DFT results

[r2SCAN+rVV10] monoclinic FeScAlCrTe6 (P21/m, No. 11): density = 5.35 g/cm³, energy above competing phases = 80 meV/atom, cohesive energy = 3.72 eV/atom
[r2SCAN meta-GGA] monoclinic Al3O4(OH) (Cc, No. 9): density = 3.74 g/cm³, energy above competing phases = 38 meV/atom, cohesive energy = 5.94 eV/atom
[r2SCAN meta-GGA] CeFeC2 (Cc): density = 7.04 g/cm³, energy above competing phases = -14 meV/atom, cohesive energy = 6.21 eV/atom
[r2SCAN meta-GGA] rhombohedral Ni4Pt3 (R-3m, No. 166): density = 14.94 g/cm³, energy above competing phases = 54 meV/atom, cohesive energy = 5.16 eV/atom, states at Fermi level = 0.88 per eV per atom
[r2SCAN+U] monoclinic BaMgVF6 (P2/m, No. 10): density = 4.18 g/cm³, energy above competing phases = 41 meV/atom
[r2SCAN meta-GGA] cubic Mn2Fe2O7 (Fd-3m, No. 227): density = 5.29 g/cm³, energy above competing phases = 125 meV/atom, cohesive energy = 4.98 eV/atom
[r2SCAN meta-GGA] orthorhombic ZnGa2TiO6 (Pna21, No. 33): density = 5.59 g/cm³, energy above competing phases = 55 meV/atom, cohesive energy = 5.24 eV/atom
[r2SCAN+rVV10] cubic Sc2RuCd (Pm-3m, No. 221): density = 6.76 g/cm³, cohesive energy = 4.61 eV/atom, states at Fermi level = 0.514 per eV per atom
[r2SCAN meta-GGA] rhombohedral Sc2Co3Ni5 (R3m, No. 160): density = 7.40 g/cm³, energy above competing phases = 66 meV/atom, cohesive energy = 4.79 eV/atom, states at Fermi level = 0.69 per eV per atom
[r2SCAN+rVV10] monoclinic YBiSnO6 (P21/c, No. 14): density = 7.31 g/cm³, energy above competing phases = 32 meV/atom, cohesive energy = 5.20 eV/atom
[r2SCAN+U] orthorhombic CuV2O5 (Pmmn, No. 59): density = 3.73 g/cm³, energy above competing phases = 35 meV/atom
[r2SCAN meta-GGA] NiPd5Se (P4/mmm): density = 10.21 g/cm³, energy above competing phases = 39 meV/atom, cohesive energy = 4.05 eV/atom, states at Fermi level = 0.47 per eV per atom
[r2SCAN+rVV10] triclinic IrSbTe4 (P1, No. 1): density = 8.06 g/cm³, energy above competing phases = 51 meV/atom, cohesive energy = 3.60 eV/atom, states at Fermi level = 0.05 per eV per atom
[r2SCAN+U+rVV10] orthorhombic TiO(SO3) (Pnma, No. 62): density = 3.29 g/cm³, energy above competing phases = 75 meV/atom
[r2SCAN meta-GGA] tetragonal NaRuO2F2 (P-421m, No. 113): density = 4.40 g/cm³, energy above competing phases = 23 meV/atom, cohesive energy = 4.37 eV/atom
[r2SCAN meta-GGA] tetragonal Zr4TaB2 (I4/mcm, No. 140): density = 7.40 g/cm³, energy above competing phases = 271 meV/atom, cohesive energy = 6.37 eV/atom, states at Fermi level = 0.99 per eV per atom
[r2SCAN+rVV10] Cu5Te2F (P1): density = 7.15 g/cm³, energy above competing phases = 28 meV/atom, cohesive energy = 3.69 eV/atom, states at Fermi level = 0.20 per eV per atom
[r2SCAN meta-GGA] rhombohedral ZnBe2N2 (R-3m, No. 166): density = 4.17 g/cm³, energy above competing phases = 112 meV/atom, cohesive energy = 4.44 eV/atom
[r2SCAN meta-GGA] monoclinic In2GeS5 (C2/m, No. 12): density = 4.15 g/cm³, energy above competing phases = 22 meV/atom, cohesive energy = 3.54 eV/atom
[r2SCAN meta-GGA] triclinic Ag4CdFe2SnO8 (P1, No. 1): density = 6.90 g/cm³, energy above competing phases = 14 meV/atom, cohesive energy = 4.08 eV/atom
[r2SCAN meta-GGA] tetragonal Mn3Ni (P4/mmm, No. 123): density = 6.86 g/cm³, energy above competing phases = 3 meV/atom, cohesive energy = 3.73 eV/atom, states at Fermi level = 0.61 per eV per atom
[r2SCAN meta-GGA] rhombohedral MoFe (R-3m, No. 166): density = 9.35 g/cm³, energy above competing phases = 144 meV/atom, cohesive energy = 5.00 eV/atom, states at Fermi level = 0.93 per eV per atom [expt.: MoFe (P42/mnm): density = 9 g/cm³]
[r2SCAN+U+rVV10] Mo2O2BrCl5 (P21): density = 3.38 g/cm³, energy above competing phases = 52 meV/atom
[r2SCAN meta-GGA] SrOs2O6 (P-31m): density = 7.43 g/cm³, energy above competing phases = 20 meV/atom, cohesive energy = 5.57 eV/atom